Q: What does PBEsol give for Zr2NSe (R-3m)?
A: The V/N is 15.7 Å3/atom.

Q: What does PET-MAD-S 1.6 (machine-learned potential) give for ordered Sn0.25Si0.75 (C2/m, monoclinic)?
A: The V/N is 23.3 Å3/atom.

Q: What does optB88-vdW give for Hf2TiC3 (I4/mmm)?
A: The V/N is 11.8 Å3/atom.

Q: What does PBE give for TmHo2Fe3Al8 (Immm, orthorhombic)?
A: The V/N is 17.6 Å3/atom.